r²SCAN+SOC gives the (110) facet of Mg-Au-Zn compound Mg3Au4Zn (space group P4/mmm) (6.9-Å-thick slab) a N(E) within ~0.2 eV of E_F of 0.298 states/eV per atom.
r²SCAN predicts that Cl_O (4-fold site) in lanthanum zirconium oxide La4Zr3O12 (space group R-3) (site fraction 1/24) (remark: doubtful) has a substitutional energy of 3.84 eV.